Computed values

According to HSE12, RhAg (Pm-3m) has a theoretical Eg of 0.00 eV.
At the B3LYP level, Cd3ZnS4 (P-43m) (at 1.5 GPa) shows a theoretical Eg of 2.69 eV.